Simulation summary

compound, system, method, remark, reaction energy (from the separated reactants to the adsorbed products) [eV]
bare TiN(100), "reaction [CH3O]* + Mo(cht)(CO)3 → [CH3O]Mo(cht)(CO)2* + CO (Mo(cht)(CO)3 = tricarbonyl(cycloheptatriene)molybdenum) at a full inhibitor layer of trimethoxy(propyl)silane (bound by Si(nPr)(OMe)3 → SiC5H13O2* + CH3O*; 1.7 per nm²), 1.78 nm² cell", rev-vdW-DF2//r2SCAN+rVV10, not checked against measurements; a spectator ligand has slipped on or left its metal, 1.20